DFT results

Within HSE06, N on O's site next to a vacancy of Mg in MgO (Fm-3m) (charge +1, spin 1, about Cs symmetry, nucleus: Mg with 6 O at 2.03 to 2.26 Å, 2.81 Å from the atom with the most spin, mean of 2 alike) (remark: the isotropic part lacks core polarization) is found to have a principal ²⁵Mg hyperfine value (smallest in size) of -0.82 MHz, a principal ²⁵Mg hyperfine value (middle in size) of -0.87 MHz and a principal ²⁵Mg hyperfine value (largest in size) of -1.68 MHz.

A Mg_Ge center in hexagonal GeO2 (charge +1, spin 3/2, about C2 symmetry, nucleus: Mg with 4 O at 1.90 to 1.97 Å, part of the defect, 1.97 Å from the atom with the most spin) was studied in HSE06 (remark: a lower, rearranged state exists; the ground state is unsure; the isotropic part lacks core polarization), where its principal ²⁵Mg hyperfine value (smallest in size) equals 4.42 MHz, its principal ²⁵Mg hyperfine value (middle in size) equals 4.57 MHz and its principal ²⁵Mg hyperfine value (largest in size) equals 4.63 MHz.

Within HSE06, Mg_Al-H_i in AlN (charge -1, spin 1/2, about Cs symmetry, nucleus: Mg with 4 N at 2.02 to 2.05 Å, part of the defect, 2.32 Å from the atom with the most spin) (remark: this charge is never the stable one; the isotropic part lacks core polarization) is found to have a principal ²⁵Mg hyperfine value (smallest in size) of 0.01 MHz, a principal ²⁵Mg hyperfine value (middle in size) of -0.04 MHz and a principal ²⁵Mg hyperfine value (largest in size) of -0.55 MHz.